DFT results

clean silicon (001) surface with a 2×1 reconstruction, reaction C2H2(g) → C2H2* (addition to dangling bonds; one C atom bonds to each site) at neighbouring atoms of two dimers in one row (bare Si and bare Si), surface cell area 2.36 nm² by transition-state theory on RPBE//r²SCAN+rVV10 (remark: r2SCAN+rVV10 missed its lab check on barriers; a barrierless path may exist; a higher saddle may lie on the way; a state with two lone dangling bonds may have a lower, spin-polarized form; other bonds change too; the saddle may be that of another motion) => log10 of the reaction rate per free site in s⁻¹ from the gas at 1 Torr and 800 °C 2.9, log10 of the reaction rate per free site in s⁻¹ from the gas at 1 Torr and 1000 °C 2.9, log₁₀ of the first-order rate constant for crossing the barrier from the start of the path, in s⁻¹, at 400 °C 10.3, log₁₀ of the first-order rate constant for crossing the barrier from the start of the path, in s⁻¹, at 600 °C 11.1, log₁₀ of the first-order rate constant for crossing the barrier from the start of the path, in s⁻¹, at 800 °C 11.6, log₁₀ of the first-order rate constant for crossing the barrier from the start of the path, in s⁻¹, at 1000 °C 12.0
α-cristobalite SiO$_2$(101) with 4.9 ≡Si-OH per nm² (one OH per surface Si bearing it), etch step (*NH)2(*O)SiF + H2O(g) → (*NH)(*O)SiF(OH) + *NH2 (H2O breaking the Si-N back bond; NH in place of two of the site's O neighbours), surface unit cell of 1.63 nm² by transition-state theory on ωB97M-V//r²SCAN+rVV10 with a CCSD(T) cluster correction (remark: r2SCAN+rVV10 missed its lab check on barriers) => log10 of the reaction rate per free site (s⁻¹) from the gas at 1 Torr and 25 °C -14.6, log10 of the reaction rate per free site (s⁻¹) from the gas at 1 Torr and 250 °C -7.6, log10 of the reaction rate per free site (s⁻¹) from the gas at 1 Torr and 600 °C -3.8, log10 of the kinetic constant in s⁻¹ for the adsorbed molecule passing over the barrier at 25 °C -12.5, log10 of the kinetic constant in s⁻¹ for the adsorbed molecule passing over the barrier at 250 °C -2.0, log10 of the kinetic constant in s⁻¹ for the adsorbed molecule passing over the barrier at 600 °C 3.6